Formula  Symmetry  System  Method  Remark  Result
quartz (silicon dioxide)  P3$_2$21  F$_\text{O}$-V$_\text{O}$, total magnetic moment 0 μB for q = +1 and 1 μB for q = 0  r²SCAN  -  mass-weighted displacement ΔQ between the charge states (+1/0) 4.68 amu^½ Å; largest displacement of an atom between the charge states (+1/0) 0.75 Å
interstitial H in amorphous Sn-Zn oxide (Sn:Zn = 1:2)  -  154-atom sample no. 3, Fermi level at the conduction band minimum, against ½H2  HSE  a learned potential made the glass; the activation energy is too high, to judge by measurements on In-Ga-Zn oxides  lowest formation energy plus long-range migration barrier (charge +1) 0.28 eV